Computed values

[r2SCAN] amorphous InGaZnO4 (a-InGaZnO4), H atom (of a hydroxyl; nearest O at 0.979 and 1.81 Å; its O has Zn at 1.95 Å (which has 4 O), In at 2.11 Å (6 O), In at 2.41 Å (6 O)) at interstitial H (charge +1; as a hydroxyl; nearest metals Zn at 2.3 Å, Zn at 2.5 Å, In at 2.5 Å, In at 2.6 Å and In at 2.8 Å) (remark: such values missed their lab check, which had only other elements; a learned potential made the glass): ²H quadrupole coupling constant C_Q = 0.247 MHz, EFG asymmetry parameter η = 0.02